Simulation summary

| Crystal | Symmetry | Case | Functional | Remark | Result | lab value |
|---|---|---|---|---|---|---|
| orthorhombic NbTiBa2O6 | No. 65 | P-on-O substitution (next to 2 Ti), 1 in every 18 substituted | SevenNet-0 (machine-learned potential) | - | substitution energy 5.55 eV | - |
| Sr4Sc2TaNbO12 | I4/mmm | - | HSE | - | theoretical band gap 2.26 eV | - |
| gray antimony (Sb) | - | (11-20) facet, 13.1-Å-thick slab | PBE+D4 | - | work function 4.40 eV | Sb (R-3m): work function 4.5 eV |
| rhombohedral MgSi2 | No. 166 | neutral Mg interstitial, calculated in a cell of 48 atoms | GGA-PBEsol | doubtful | density of states within about 0.4 eV of the Fermi level 0.241 states/eV per atom | - |
| hexagonal AlCuLi6 | No. 187 | Ag-on-Li substitution (site 1 of 2), 16.7% Ag doping | PBEsol+D3(BJ) | - | density of states within about 0.4 eV of the Fermi level 0.324 states/eV per atom | - |
| tetragonal AlNaSi | No. 129 | - | optB86b-vdW | - | density of states within about 0.4 eV of the Fermi level 0.140 states/eV per atom | - |
| alpha-Ga2O3 | - | (0001) facet, 4.5-Å-thick slab | BLYP | doubtful: it includes the strain energy of another functional's geometry | surface energy 0.95 J/m2 | - |
| C49 TiSi2 | No. 63 | (100) facet, 7.0-Å-thick slab | GGA-PBEsol | - | density of states within about 0.2 eV of the Fermi level 0.602 states/eV per atom | - |
| rhombohedral BeGeAs2 | No. 160 | (11-20) facet, 7.7-Å-thick slab | RPBE | doubtful: it includes the strain energy of another functional's geometry | surface energy 0.58 J/m2 | - |
| rhombohedral InF3 | No. 167 | Pb-on-In substitution, 1 in every 8 substituted | GGA-PBEsol | - | substitution energy 2.48 eV | - |
| GaAl4P3Sb2 | R3m | (11-20) surface, 8.1 Å film | SevenNet-0+D3(BJ) (machine-learned potential) | - | surface energy 0.74 J/m2 | - |
| V6HgGe | Pm-3 | - | vdW-DF2 | doubtful | density of states within about 0.4 eV of the Fermi level 1.386 states/eV per atom; spin polarisation near the Fermi level -0.25 % | - |
| rhombohedral AlGa2In2As5 | No. 160 | (11-20) facet, 6.2-Å-thick slab | GGA-PBEsol | - | ionization potential 5.07 eV | - |
| Ni2Cu3Al5 | Cm | (010) surface, 8.0 Å film | PW91 | doubtful: it includes the strain energy of another functional's geometry | surface energy 1.60 J/m2 | - |
| RuPt | P4/mmm | - | SCAN | - | resistivity times mean free path, ρλ (along c) 3.498 10⁻¹⁶ Ω m²; energy of mixing from Pt and Ru in the Fm-3m structure -39.87 meV/atom | - |
| SnGeO4 | Cmmm | (100) surface, 9.7 Å film | RPBE | - | ionization potential 7.48 eV | - |
| CsCl-type RhMg | No. 221 | (110) facet, 4.4-Å-thick slab | rVV10 | - | density of states within about 0.2 eV of the Fermi level 1.576 states/eV per atom | - |
| HfTiSi4 | F222 | - | r²SCAN | - | density of states within about 0.4 eV of the Fermi level 0.318 states/eV per atom | - |
| chalcopyrite GaAgS2 | No. 122 | (110) facet, 8.2-Å-thick slab | GGA-PBE | - | surface energy 0.34 J/m2 | - |
| rhombohedral Sb2Te3 | No. 166 | ultrathin sheet, 3L | HSE | - | ionization potential 4.89 eV | - |
| In3AsSb2 | P-3m1 | (10-10) surface, 3.5 Å film | MACE-MPA-0 (machine-learned potential) | - | surface energy 0.33 J/m2 | - |
| YAlO3 | Imma | neutral Al-on-Y antisite, 40-atom cell, from the pure elements | r²SCAN | - | formation energy 3.97 eV | - |
| monoclinic ZnLi2Si2O6 | No. 3 | - | GGA-PBE | - | volume 12.9 Å³/atom | - |
| TaNbS4 | P2/m | sheet, 1 layer | PBE+D3(BJ) | - | mean distance to the nearest neighbour 2.469 Å; height between the outermost atoms 3.096 Å; lattice constant a 3.343 Å; lattice constant b 5.780 Å | - |
| rhombohedral BiNbLi2O6 | No. 148 | (11-20) facet, 7.9-Å-thick slab | HSE06@PBE | - | ionization potential 8.37 eV | - |
| IrO2 | - | (100)-cut slab, roughly 9 angstroms thick | r2SCAN+SOC | - | work function 6.13 eV | - |
| orthorhombic GaNiPdAs | No. 31 | (100) facet, 3.5-Å-thick slab | r²SCAN | - | work function 4.56 eV | - |
| tetragonal CuO | No. 131 | (101) facet, 7.7-Å-thick slab | LDA | - | density of states within about 0.2 eV of the Fermi level 0.661 states/eV per atom | - |
| Mg4ZnO5 | R-3m | neutral Zn-on-Mg antisite (site 2 of 2), 40-atom cell | PBEsol0 | - | theoretical widest gap near the Fermi level 5.882 eV; theoretical gap between filled and empty levels 5.882 eV | - |
| trigonal Zr3Nb2HfC3N3 | No. 157 | - | GGA-PBE | - | density of states within about 0.4 eV of the Fermi level 0.252 states/eV per atom | - |
| HfSi5N8 | I-4 | neutral Si vacancy (site 1 of 2), 28-atom cell | HSE06@PBE | - | theoretical gap between filled and empty levels 1.354 eV | - |
| orthorhombic W3TaS8 | No. 25 | neutral missing S atom (site 4 of 4), relative to the pure elements, supercell of 24 atoms | GGA-PBEsol | doubtful: it includes the strain energy of another functional's geometry | formation energy 3.28 eV | - |